Simulation summary

crystal	symmetry	case	theory	remark	result
wurtzite AlN	P63mc	Ga on Al's site next to a vacancy of Al, charge -1, spin 1, about C1 symmetry, nucleus: N with 3 Al at 1.80 to 1.82 Å, 3.45 Å from the atom with the most spin	r2SCAN on HSE06 geometries	-	¹⁴N quadrupole coupling constant e²qQ/h 0.58 MHz; Voronoi atomic spin population ρ 0.130 electrons
wurtzite GaN	P63mc	Fe on Ga's site next to interstitial N, charge 0, spin 2, about Cs symmetry, nucleus: N with 1 N at 1.31 Å, 1 Fe at 1.77 Å and 1 Ga at 1.86 Å, part of the defect, 1.77 Å from the atom with the most spin	r2SCAN on HSE06 geometries	-	¹⁴N quadrupole coupling constant e²qQ/h -3.44 MHz; Voronoi atomic spin population ρ 0.235 electrons
zircon-type HfSiO$_4$	-	N$_{\mathrm{O}}$-N$_{\mathrm{O}}$ associate, charge +1, spin 1/2, about C1 symmetry, nucleus: N with 1 N at 1.37 Å, 1 Si at 1.78 Å and 1 Hf at 2.14 Å, part of the defect and with the most spin	r2SCAN on HSE06 geometries	a lower, rearranged state exists	¹⁴N quadrupole coupling constant e²qQ/h -4.26 MHz; Voronoi atomic spin population ρ 0.599 electrons
hexagonal BN	-	Be$_{\mathrm{B}}$-Be$_{\mathrm{B}}$ associate, at the measured lattice, charge -1, spin 1/2, about C2 symmetry, nucleus: N with 3 B at 1.43 to 1.47 Å, 2.44 Å from the atom with the most spin, mean of 2 alike	r2SCAN on HSE06 geometries	the sign means little, as η is near 1	¹⁴N quadrupole coupling constant e²qQ/h -0.44 MHz
β-Si$_3$N$_4$	-	Mg$_{\mathrm{Si}}$-Ti$_{\mathrm{Si}}$ associate, charge -1, spin 1/2, about C1 symmetry, nucleus: N with 3 Si at 1.73 to 1.77 Å, 2.85 Å from the atom with the most spin	r2SCAN on HSE06 geometries	-	¹⁴N quadrupole coupling constant e²qQ/h -1.43 MHz; Voronoi atomic spin population ρ 0.091 electrons